{"compound": "gas-phase reaction SiMe3(NEtMe) → SiMe3 + NEtMe", "method": "PBE0-D3(BJ)", "d(Si-N) to the leaving ligand in the reactant [Å]": 1.733, "sum of Wiberg-Mayer bond orders to the leaving ligand": 0.85, "relaxed force constant of the dissociating bond [N/m]": 386, "Bader charge of the leaving ligand in the reactant [e]": -0.79, "electronic dissociation energy to frozen fragments [kJ/mol]": 396}
{"compound": "gas-phase reaction SiMe3(NC4H8) → SiMe3 + NC4H8", "system": "NC4H8: pyrrolidino", "method": "PBE0-D3(BJ)", "d(Si-N) to the leaving ligand in the reactant [Å]": 1.731, "sum of Wiberg-Mayer bond orders to the leaving ligand": 0.84, "relaxed force constant of the dissociating bond [N/m]": 376, "Bader charge of the leaving ligand in the reactant [e]": -0.79, "electronic dissociation energy to frozen fragments [kJ/mol]": 400}
{"compound": "gas-phase reaction SiCl3(NHMe) → SiCl3 + NHMe", "method": "PBE0-D3(BJ)", "d(Si-N) to the leaving ligand in the reactant [Å]": 1.680, "sum of Wiberg-Mayer bond orders to the leaving ligand": 0.90, "relaxed force constant of the dissociating bond [N/m]": 470, "Bader charge of the leaving ligand in the reactant [e]": -0.74, "electronic dissociation energy to frozen fragments [kJ/mol]": 434}
{"compound": "gas-phase reaction SiMe(NMe2)3 → SiMe(NMe2)2 + NMe2", "method": "PBE0-D3(BJ)", "d(Si-N) to the leaving ligand in the reactant [Å]": 1.723, "sum of Wiberg-Mayer bond orders to the leaving ligand": 0.82, "relaxed force constant of the dissociating bond [N/m]": 407, "Bader charge of the leaving ligand in the reactant [e]": -0.79, "electronic dissociation energy to frozen fragments [kJ/mol]": 404}
{"compound": "the gas-phase reaction Si(NMe2)2(OH)2 → Si(NMe2)(OH)2 + NMe2", "method": "PBE0-D3(BJ)", "d(Si-N) to the leaving ligand in the reactant [Å]": 1.701, "sum of Wiberg-Mayer bond orders to the leaving ligand": 0.84, "relaxed force constant of the dissociating bond [N/m]": 460, "Bader charge of the leaving ligand in the reactant [e]": -0.77, "electronic dissociation energy to frozen fragments [kJ/mol]": 425}
{"compound": "gas-phase reaction Si(NMe2)2(OiPr)2 → Si(NMe2)(OiPr)2 + NMe2", "method": "PBE0-D3(BJ)", "d(Si-N) to the leaving ligand in the reactant [Å]": 1.702, "sum of Wiberg-Mayer bond orders to the leaving ligand": 0.84, "relaxed force constant of the dissociating bond [N/m]": 454, "Bader charge of the leaving ligand in the reactant [e]": -0.78, "electronic dissociation energy to frozen fragments [kJ/mol]": 431}
{"compound": "gas-phase reaction Si(NH2)3(NMe2) → Si(NH2)3 + NMe2", "method": "PBE0-D3(BJ)", "d(Si-N) to the leaving ligand in the reactant [Å]": 1.720, "sum of Wiberg-Mayer bond orders to the leaving ligand": 0.82, "relaxed force constant of the dissociating bond [N/m]": 413, "Bader charge of the leaving ligand in the reactant [e]": -0.79, "electronic dissociation energy to frozen fragments [kJ/mol]": 413}
{"compound": "gas-phase reaction SiH3(NH2) → SiH3 + NH2", "method": "PBE0-D3(BJ)", "d(Si-N) to the leaving ligand in the reactant [Å]": 1.721, "sum of Wiberg-Mayer bond orders to the leaving ligand": 0.92, "relaxed force constant of the dissociating bond [N/m]": 386, "Bader charge of the leaving ligand in the reactant [e]": -0.78, "electronic dissociation energy to frozen fragments [kJ/mol]": 435}
{"compound": "gas-phase reaction Si(NHMe)4 → Si(NHMe)3 + NHMe", "method": "PBE0-D3(BJ)", "d(Si-N) to the leaving ligand in the reactant [Å]": 1.717, "sum of Wiberg-Mayer bond orders to the leaving ligand": 0.83, "relaxed force constant of the dissociating bond [N/m]": 403, "Bader charge of the leaving ligand in the reactant [e]": -0.79, "electronic dissociation energy to frozen fragments [kJ/mol]": 445}
{"compound": "gas-phase reaction Si(NMe2)3(OMe) → Si(NMe2)2(OMe) + NMe2", "method": "PBE0-D3(BJ)", "d(Si-N) to the leaving ligand in the reactant [Å]": 1.715, "sum of Wiberg-Mayer bond orders to the leaving ligand": 0.82, "relaxed force constant of the dissociating bond [N/m]": 427, "Bader charge of the leaving ligand in the reactant [e]": -0.78, "electronic dissociation energy to frozen fragments [kJ/mol]": 418}